1. orthorhombic CaNiIn2 (space group #63): r²SCAN electron-phonon resistivity at 300 K 15 μΩ cm
2. hexagonal Ba3Al5 (space group #194): r²SCAN electron-phonon resistivity at 300 K 130 μΩ cm
3. tetragonal LaZnAl2Si (space group #107): r²SCAN electron-phonon resistivity at 300 K 25 μΩ cm
4. trigonal Ni2PdSb6 (space group #162): PBEsol with spin–orbit coupling electron-phonon resistivity at 300 K 22 μΩ cm
5. tetragonal GdRh2B2C (space group #139): GGA-PBEsol electron-phonon resistivity at 300 K 18 μΩ cm
6. hexagonal ZrMoP (space group #189): r²SCAN electron-phonon resistivity at 300 K 53 μΩ cm
7. tetragonal Sc3In2Al (space group #123): GGA-PBEsol electron-phonon resistivity at 300 K 29 μΩ cm
8. cubic HfZr3N (space group #221): PBEsol with spin–orbit coupling electron-phonon resistivity at 300 K 27 μΩ cm